AgNbN2 (R-3m)
functional: DFT (r2SCAN)
net magnetization: 0.00 μ_B/atom

BaCoInO4 (P1)
functional: r²SCAN+U
remark: the magnetic order is undecided
net magnetization: 0.19 μ_B/atom

Zn3Sc2N4 (P3m1)
functional: DFT (r2SCAN)
net magnetization: 0.00 μ_B/atom

Cu2HgRuSe4 (P2/m)
functional: r²SCAN+rVV10
net magnetization: 0.00 μ_B/atom